First-principles data

[HSE06] hexagonal La2O3, O monovacancy, charge -2, spin 1, on the O site with 4 La at a mean 2.39 Å, about C3v symmetry, nucleus: La with 6 O at 2.42 to 2.81 Å, with the most spin (remark: hardly checked against measurements for such a metal; the orbital term is left out, and may be large; the isotropic part lacks core polarization): ¹³⁹La A-tensor principal component (smallest in magnitude) = 209 MHz, intermediate-magnitude principal value of the ¹³⁹La hyperfine tensor = 209 MHz, largest-magnitude principal value of the HFC tensor A(¹³⁹La) = 221 MHz